α-cristobalite SiO2(101) terminated by 4.9 non-geminal single silanol groups per nm², reaction O-H* + SiCl4 → O-SiCl3* + HCl (first ligand exchange), surface supercell of 1.63 nm² by transition-state theory on r2SCAN+rVV10 (remark: this method missed its lab check on barriers) -> log10 of the rate constant in s⁻¹ from the adsorbed state at 300 °C 3.9, log10 of the rate constant in s⁻¹ from the adsorbed state at 400 °C 5.0
rutile TiO2 with 2 In for Ti and 2 Cl for O in 8 formula units, lowest arrangement found, stress-free, space group Imma, the ideal rutile cell's axes a ≤ b, single domain at 0 K and fixed strain by LDA (remark: the same calculation in r2SCAN+rVV10 missed its lab check; undoped rutile TiO2 comes out much too soft) -> mean static dielectric constant ε0 81.8, static dielectric constant ε0 in the a direction 106, b-axis static k value 106, c-axis static dielectric constant 32.3
Si(100)-(2×1) with H-Si-Si-H surface dimers, reaction Si-H* + SiH3(NiPr2) → Si-SiH3* + HNiPr2 (ligand exchange on a hydrogen-ended surface), surface supercell of 1.18 nm² by r2SCAN+rVV10 (remark: not checked against measurements) -> forward reaction barrier from the adsorbed state 0.97 eV, ETS relative to separated reactants 0.54 eV, activation energy of the reverse reaction starting from the adsorbed products 0.83 eV, energetic span of the reaction path, desorption included (largest rise from any state to a later one) 0.97 eV
In-Zn-O in the amorphous phase (In:Zn at. ratio 5:1), In atom (bonded to 5 O; 2.70 Å from the defect) at interstitial H (charge -1; as H on metal; nearest metals In at 2.0 Å, In at 2.0 Å, In at 2.7 Å, In at 3.1 Å and In at 3.2 Å) by LAK on r2SCAN geometries (remark: such values missed their lab check, which had only other elements; a learned potential made the glass; usually not the lowest form at this charge; includes a lasting rearrangement of the glass; the sign means little, as η is near 1) -> C_Q (e²qQ/h) of ¹¹⁵In 253 MHz
(2×1)-reconstructed Si0.5Ge0.5(100) surface with every dimer atom capped by a single Cl, after adsorbing 1.6 × 10¹⁴ O atoms/cm², removal of one surface atom as SiCl(g), cell area 1.23 nm² by HSE06//r2SCAN+rVV10 (remark: not checked against measurements; a rebuilt layer, which a real surface needn't reach; an upper bound; one random arrangement of the alloy) -> removal energy at the easiest site found, with any ligands taken from the surface 6.99 eV
Cl_Se in free-standing monolayer 1T-PtSe2 by HSE06 (remark: such values missed their lab check) -> transition level ε(+/0) measured from the VBM 0.89 eV, transition level ε(+/0) measured down from the CBM 1.09 eV, defect level ε(+1/0) with respect to the vacuum level -5.24 eV, transition level ε(0/-) measured from the VBM 1.83 eV, transition level ε(0/-) measured down from the CBM 0.14 eV, defect level ε(0/-1) with respect to the vacuum level -4.30 eV
Ti substituting for Al at the (112)[1-10] symmetric tilt grain boundary in θ-CuAl2, solute coverage 1.21 atoms/nm² by r2SCAN (remark: not checked against measurements; may include another fault beside the boundary; a lower structure may exist) -> segregation energy relative to the equivalent site in bulk CuAl2 (negative if bound), most stable site -0.44 eV
hydroxylated monoclinic HfO2(001), with 7.6 bridging OH per nm², after adsorbing 7.6 HCl per nm², removal of one surface atom as HfCl4(g), 1.05 nm² cell by HSE06//r2SCAN+rVV10 (remark: not checked against measurements; an upper bound) -> removal energy at the easiest site found, with any ligands taken from the surface 2.47 eV
tungsten (Im-3m, #229), exchange of a solute V atom with a neighboring W vacancy, jump distance 2.74 Å, fractional displacement (0.5, 0.5, 0.5) by r2SCAN (remark: not checked against measurements) -> activation barrier for the jump 1.65 eV
first transition state in the aqueous cleavage of the P-F bond of [PH(O)2-F]⁻ by acid hydrolysis with H3O⁺, 3 further explicit waters, etchant at 1 mol/L, associative path; at this point: P-O forms and H transfer by B3LYP-D4/C-PCM -> length of the P–F bond to the leaving group 1.724 angstrom, modulus of the imaginary frequency ωi 649 cm-1, P-O distance (forming bond) 1.841 angstrom, angle between the incoming and leaving groups at the reaction center 169 deg
a-InGaZnO4 model prepared by cooling at 3 K/ps, O vacancy holding one H (charge 0; as H on metal; the missing O was bonded to 2 In, 1 Ga and 1 Zn; nearest metals In at 1.6 Å, Ga at 2.3 Å, Zn at 2.3 Å, In at 2.4 Å and Ga at 3.4 Å) by HSE06 (remark: not checked against measurements; a learned potential made the glass; it may ionize in a larger cell) -> energy relative to the average of the states with one more and one fewer electron (positive means this form is never stable) 0.86 eV
gas-phase dissociative ionization e⁻ + RhH(chd) → Rh(chd) + H⁺ + 2 e⁻, chd: 1,3-cyclohexadiene by ωB97M-V//ωB97X-D3(BJ) (remark: not checked against measurements) -> Eth (thermochemical, 0 K) 16.40 eV
yttrium- and cerium-doped HfO2 in the nonpolar Pbcn o-phase (6.25% and 3.12% of cation sites, respectively) with a compensating oxygen deficiency of 1.56% of the O sites, fully relaxed Hf29Y2CeO63 supercell, one special quasi-random structure by r2SCAN (remark: not checked against measurements) -> ΔE relative to the polar Pca2_1 phase 53.3 meV per formula unit
gas-phase reaction e + ReBr5 → ReBr4 + Br⁺ + 2e by PBE0-D3(BJ)//ωB97X-D3(BJ) (remark: not checked against measurements) -> Eth (thermochemical, 0 K) 13.87 eV
TiO2 crystallized in the anatase phase, (100) film at +0.5% biaxial strain, space group Imma, the ideal anatase cell's axes by r2SCAN+rVV10 (remark: not checked against measurements) -> a-axis lattice constant 3.759 angstrom, lattice parameter b 3.794 angstrom, lattice constant c 9.576 angstrom, volume per formula unit 34.14 Å^3
pristine Ru(0001) surface, reaction SiCl4 → SiCl3* + Cl* (dissociative adsorption), surface supercell of 1.01 nm² by r2SCAN+rVV10 (remark: not checked against measurements; other bonds change too) -> reaction energy ΔE, separated reactants → product -3.46 eV
gas-phase ion-pair formation e⁻ + AsCl2(NHtBu) → AsCl(NHtBu)⁺ + Cl⁻ + e⁻ by B2GP-PLYP-D3(BJ)//ωB97X-D3(BJ) (remark: not checked against measurements) -> Eth (thermochemical, 0 K) 6.45 eV
corundum (alumina), Fe-on-Al substitution (FeAl), charge -1, spin 2, about C1 symmetry, nucleus: Al with 6 O at 1.82 to 1.99 Å, 3.16 Å from the atom with the most spin by HSE06 -> ²⁷Al quadrupolar coupling constant -3.32 MHz, asymmetry of the EFG tensor 0.82, spin density integrated over the atom's Voronoi cell 0.002 electrons, s-projected spin magnetization within the atom's PAW sphere 0.001 electrons, net p-electron spin within the atom's projector augmented-wave sphere 0.001 electrons, d contribution to the site's PAW-sphere spin magnetisation 0.001 electrons
Sc-doped Mo(110) (one substitutional dopant, site 2.1 Å below the surface) by rev-vdW-DF2 -> height of the scandium atom over the uppermost atoms of the pristine surface -2.14 angstrom, off-site displacement of Sc 0.01 angstrom, nearest Sc–Mo separation 2.75 angstrom, AIM atomic charge q_Sc 1.18 e, maximum displacement of the host atoms 0.10 angstrom
vanadium disilicide (P6222, #180), V_Si–H complex, H coordinated by 2 V and 1 Si by r2SCAN (remark: rough, from a coarse k-mesh) -> relaxation volume ΔV_rel -1.9 Å^3
indium phosphide (F-43m, #216), under (111)[1-10] shear, all other stress components relaxed by RPBE -> τ_true(γ = 21%) 4.18 GPa, τ_true(γ = 24.5%) 4.56 GPa, τ_true(γ = 28%) 4.83 GPa, τ_true(γ = 31.5%) 4.96 GPa, τ_true(γ = 33.4%) 4.99 GPa, τ_true(γ = 35%) 4.97 GPa
a-In-Ga-Zn-O (In:Ga:Zn = 1:1:2) containing an H_i defect, EF = E_CBM, μ = ½E(H2) by HSE06 (relaxed in HSE06) (remark: a learned potential made the glass; the activation energy is too high, to judge by measurements) -> standard deviation among samples of the sum E_f(most stable site) + long-range Em, charge +1 0.06 eV
the gas-phase dissociative ionization e⁻ + AlMe2(OAc) → AlMe(OAc) + CH3⁺ + 2 e⁻ by B2GP-PLYP-D3(BJ)//ωB97X-D3(BJ) (remark: not checked against measurements) -> Eth (thermochemical, 0 K) 13.41 eV
Sn in place of one Rh atom 0.8 Å below the Si-terminated MnP-type RhSi(011) surface, axes b < a < c, Sn relaxes off the site by BEEF-vdW on rescaled rev-vdW-DF2 geometries (remark: the same calculation in rev-vdW-DF2 missed its lab check on pure metals; reference state: a whole plane shifted sideways, so it may depend on the slab's size) -> segregation energy ΔE_seg referenced to a like site 3.3 Å beneath the surface (negative values favour this site) -1.59 eV
Mg/Ti co-substituted wurtzite GaN with cation-site fractions of 25% Mg and 25% Ti, fully relaxed Ga24Mg12Ti12N48 supercell, one special quasi-random structure by HSE06 (remark: not checked against measurements) -> √(C33^D/ρ) 7.55 km/s
perovskite (SrHfO3)_8 cell with 1 H inserted interstitially and Ga occupying 1 of the Hf positions, zero-stress geometry in P1, lowest-energy atomic arrangement found, axes chosen so that apc ≤ bpc ≤ cpc by PBEsol (remark: the same calculation in PBEsol on the r2SCAN+rVV10 structure missed its lab check) -> electronic contribution to the permittivity along a 4.41, optical dielectric constant along the b axis 4.40, optical permittivity ε∞ along c 4.35
Co at the Σ5 [001] symmetric tilt grain boundary with (310) boundary plane in fcc Cu, substitutional at Cu site, 4.95 solute atoms/nm² by LDA + Landauer transport (remark: the same calculation in r2SCAN missed its lab check on pure metals' clean boundaries; the functionals differ widely on the added resistance; what a magnetic solute adds depends strongly on the functional) -> additional specific resistance due to the solute 0.286 fΩ m², RA product 0.435 fΩ m², electron reflection coefficient R (mean) 33.3 %, Landauer conductance divided by cross-sectional area 0.7660 ×10¹⁵ S/m²
Si3H8(ads) → SiH3SiH2(ads) + SiH3(ads) on Mo5Si3(110) with Si termination by r2SCAN+rVV10//rev-vdW-DF2 (remark: the same calculation in rev-vdW-DF2 missed its lab check; it probably has a faster way to split; only an estimate, as no saddle converged; a reactant or product has no intact minimum) -> Ea,app (from the gas-phase reactant) -1.08 eV
non-crystalline In–Ga–Zn oxide with [In]:[Ga]:[Zn] = 1:3:6, O atom (bonded to 1 In, 1 Ga and 2 Zn; 3.80 Å from the defect) at an O vacancy holding one H (charge -1; as H on metal; the missing O was bonded to 1 Ga and 2 Zn; nearest metals Ga at 1.5 Å, Zn at 1.7 Å, Zn at 1.8 Å, Zn at 2.7 Å and Ga at 3.3 Å) by LAK on r2SCAN geometries (remark: such values missed their lab check; a learned potential made the glass; metals trap two of the electrons, and in HSE06 such forms are almost never as stable as charge +1; the sign means little, as η is near 1) -> ¹⁷O quadrupolar coupling constant C_Q 2.65 MHz
aqueous conversion of [Zn(C2H7NO)2(H2O)2]²⁺ (octahedral, singlet, ligand bound by 2 alcohol OH and 2 amine N, protonated at coordinated alcohol O ×2) to [Zn(C2H7NO)2(H2O)3]²⁺ (octahedral, singlet, ligand bound by 1 alcohol OH and 2 amine N, protonated at alcohol O and coordinated alcohol O), balanced by liquid water; ligand, in any protonation state: ethanolamine by r2SCAN-D4/SMD//B3LYP-D4 with no outer waters (remark: not checked against measurements) -> standard Gibbs free energy change at 25 °C 13.7 kJ/mol
interstitial O in amorphous Ga-Zn oxide (Ga:Zn = 1:5), at a site where it rests at charge 0 as a peroxide ion, with O bonded to Zn at 1.93 Å, Zn at 2.08 Å, and O bonded to Zn at 1.94 Å, Zn at 1.98 Å by HSE06 (remark: a learned potential made the glass; not checked against measurements, and a related check on crystals missed; a single hole may be bound too weakly; one site in one model; includes a lasting rearrangement of the glass; a lower form of another sort isn't counted) -> transition level ε(-/2-) measured down from the CBM 1.89 eV, transition level ε(-/2-) measured from the VBM 0.62 eV
gas-phase dissociation iPr-amd → (CH3)2CHNC(CH3)NC(CH3)2 + H, parent molecule: the neutral radical of the N,N'-diisopropylacetamidinato ligand by ωB97M-V//ωB97X-D3(BJ) (remark: not checked against measurements) -> D_0 1.31 eV